BaTiTa2O8 [P-3m1]; MS0 (remark: doubtful); directionally averaged hole effective mass (harmonic mean): 2.557 m_e
PtCu₂In [P4/mmm, No. 123]; r2SCAN meta-GGA; ρλ figure of merit for basal-plane transport: 8.910 10⁻¹⁶ Ω m²; c-axis resistivity–mean free path product: 10.23 10⁻¹⁶ Ω m²
LuInO2F2 [Pc]; r2SCAN meta-GGA; electron effective mass: 0.38 m_e
La₃CuGe₃ [Imm2, No. 44], -3% (001) biaxial strain, out-of-plane dimension fixed; TASK; near-Fermi-level density of states (DOS, window half-width ≈ 0.2 eV): 0.663 states/eV per atom
KAuF₆ [R3̄, No. 148], constrained to the RbAuF₆ lattice; DFT (PBEsol) (remark: without LO-TO splitting); highest-frequency Γ mode without LO–TO splitting: 611 cm⁻¹
GaAl₂BAs₄ [Amm2, No. 38]; DFT-LDA (remark: without LO-TO splitting); highest-frequency Γ mode without LO–TO splitting: 551 cm⁻¹
MoZr₂N [Immm, No. 71]; HSE06 hybrid DFT; calculated band-gap energy: 0.0 eV
V₃Nb₅ [P4/mmm, No. 123]; DFT (PBEsol); near-Fermi-level density of states (DOS, window half-width ≈ 0.2 eV): 1.620 states/eV per atom
Na2YAgIBr5 [P1]; r²SCANh (remark: doubtful: it includes the strain energy of another functional's geometry); formation energy referenced to the R3 phases of Na₂YAgI₆ and Na₂YAgBr₆: -0.092 meV per atom
SnPbSeTe [Pmn2₁, No. 31]; HSE12s; calculated smallest direct gap: 0.987 eV
Hf₂TiSiC₄ [P3m1, No. 156]; r2SCAN meta-GGA; cell volume per atom: 14 Å³/atom
KMgRhCl6 [P312], on the lattice of RbMgRhCl6; r2SCAN meta-GGA; mean NN distance: 2.479 Å; average nearest-neighbor distance at the 6-coordinate K site: 3.271 Å
Be₂AuGaSe₄ [I4̄2m, No. 121]; DFT (PBEsol); second-order elastic constant C13: 59.60 GPa; second-order elastic constant C33: 106.3 GPa; second-order elastic constant C44: 39.31 GPa; Poisson's ratio (Voigt–Reuss–Hill average): 0.312; longitudinal acoustic velocity (polycrystalline average): 4.324 km s⁻¹; isotropic aggregate V_S: 2.259 km s⁻¹
CoMo₃ [Immm, No. 71], uniaxial [001] strain of +1%; SevenNet-l3i5 (machine-learned potential) (remark: without LO-TO splitting); highest-frequency Γ mode without LO–TO splitting: 222 cm⁻¹
CaAgAs [P6₃mc, No. 186]; HSE06 hybrid DFT; calculated band-gap energy: 0.5 eV
SrAg₂Se₂ [P3̄m1, No. 164]; vdW-DF2; minimum optical phonon frequency ω_min at the Γ point (imaginary modes negative): 45.21 cm⁻¹
CdV₂Te₄ [C2/m, No. 12]; DFT-LDA; cell volume per atom: 25 Å³/atom
AgAl₃ [Cmcm, No. 63]; HSE06 hybrid DFT; near-Fermi-level density of states (DOS, window half-width ≈ 0.2 eV): 0.293 states/eV per atom
HfTi3Mo2Pt2 [I4mm], +2.4% biaxial strain in the (110) plane, other dimensions held; r2SCAN meta-GGA; minimum optical phonon frequency ω_min at the Γ point (imaginary modes negative): 58.82 cm⁻¹
Y₆InSnC₂ [Fm3̄m, No. 225]; MACE-MPA-0 (machine-learned potential); shear modulus (VRH average): 61.26 GPa; VRH-averaged elastic modulus E: 147.2 GPa; second-order elastic constant C11: 161.7 GPa; second-order elastic constant C12: 42.63 GPa; second-order elastic constant C44: 62.45 GPa; Poisson's ratio (Voigt–Reuss–Hill average): 0.202
Pd2Au2Zn [I4/mmm]; r2SCAN meta-GGA (remark: without LO-TO splitting); highest-frequency Γ mode without LO–TO splitting: 215 cm⁻¹
HgInBiSe [R3m, No. 160]; DFT (PBEsol); enthalpy of formation: -0.1 eV per atom
SrMg2N2 [P-3m1]; M06; calculated band-gap energy: 3.6 eV
ScAuO₂ [P6₃/mmc, No. 194], +1% (0001) biaxial strain, out-of-plane dimension fixed; AM05; directionally averaged hole effective mass (harmonic mean): 0.671 m_e